At the r²SCAN level, a Zn atom (bonded to 4 O; 3.24 Å from the defect) at an O vacancy holding one H (charge -1; as H on metal; the missing O was bonded to 3 In and 1 Ga; nearest metals Zn at 1.4 Å, In at 1.8 Å, In at 2.3 Å, Ga at 3.0 Å and Ga at 3.5 Å) in amorphous InGaZnO4 of low density (5.53 g/cm³) (remark: such values missed their lab check; a learned potential made the glass; metals trap two of the electrons, and in HSE06 such forms are almost never as stable as charge +1; includes a lasting rearrangement of the glass) shows a quadrupole coupling C_Q of ⁶⁷Zn of -22.0 MHz and a field-gradient asymmetry η of 0.27.
At the DD-PBE0 on HSE06 geometries level, Ni on In's site in bixbyite In2O3 (Ia-3) (charge -1, spin 1, on the In site with 6 O at a mean 2.18 Å, about S6 symmetry, nucleus: O with 3 In at 2.11 to 2.19 Å and 1 Ni at 2.15 Å, 2.15 Å from the atom with the most spin, mean of 6 alike) shows an isotropic ¹⁷O hyperfine coupling a of -18.1 MHz, an axial ¹⁷O hyperfine coupling b (A∥ = a + 2b) of -3.81 MHz, a quadrupole coupling eQVzz/h of ¹⁷O of 1.44 MHz and a net spin on the atom (in its Voronoi cell) of 0.036 electrons.
According to rev-vdW-DF2, AlH2(N(CH3)3)(ads) → AlH(N(CH3)3)(ads) + H(ads) on Al3Sc(111) (Al/Sc-terminated) (remark: this method puts whole depositions too far uphill) has a reaction energy (each species adsorbed separately) of -0.03 eV.
At the rev-vdW-DF2 level, SiH3Cl adsorbed on Si-terminated CoSi2(111) (remark: this method missed its lab check on binding energies) shows a harmonic free energy of adsorption at 10 Pa (200 °C) of 0.79 eV, a harmonic free energy of adsorption at 10 Pa (300 °C) of 1.00 eV and a harmonic free energy of adsorption at 10 Pa (400 °C) of 1.21 eV.
According to HSE06 ΔSCF on r2SCAN+rVV10 geometries, a C atom (bonded to 3 H and C; 1.9 Å above the adsorbate-free surface's top heavy atom) of intact adsorbed ZnEt2 on HfO2(-111) (monoclinic, hydroxylated, 2.3 terminal OH nm⁻² + 2.3 bridging OH nm⁻²) (surface coverage 0.76 nm⁻²) (remark: not checked against measurements) has a core-level C 1s binding-energy shift (relative to C bonded to 3 H and C in gaseous ZnEt2) of -1.19 eV.
According to RPBE//rev-vdW-DF2, SiF3CH3* → SiF2CH3* + F* on Ir(111) has an energy of the transition state relative to the gas-phase reactant of 1.69 eV.
At the r²SCAN level, a periodically ordered alloy containing 1 Ga_Al per 8 Al lattice sites in AlN (No. 186) (WZ structure, P3m1 Al7GaN8 cell, charge state q = 0, tension ∥ [0001], other σij = 0) shows a strain energy (at 15% tensile strain) of 238.4 meV/atom, a strain energy (at 16.2% tensile strain) of 271.4 meV/atom and a strain energy (at 17.5% tensile strain) of 303.7 meV/atom.
At the transition-state theory on r2SCAN+rVV10 level, the reaction N-H* + WF6 → N-WF5* + HF at a full inhibitor layer of acetylacetone (enol) (bound by Hacac + NH2* → C5H7O2* + NH3; 3.4 per nm²) on amorphous Si3N4 with 4.3 NH2 and 4.3 NH per nm² (1.16 nm² cell, gas at 10 Pa) (remark: not checked against measurements; a structure isn't fully relaxed; from a constrained structure, not a true saddle; its edge-sharing tetrahedra may be unusually reactive; one patch of a glass that a learned potential made; the slab has a lower form; with estimated vibrations) shows a log10 of the prefactor of the reaction from the adsorbed state in s⁻¹ (400 °C) of 12.7 and a log10 of the rate constant of the reaction from the adsorbed state in s⁻¹ (400 °C) of -14.2.